| Formula | Method | Nearest surface Si distance from adsorbate P [Å] | Nearest surface Mo distance from adsorbate P [Å] |
|---|---|---|---|
| atomic P adsorbed on Mo/Si-terminated tetragonal MoSi2(110) | rev-vdW-DF2 | 2.24 | 2.85 |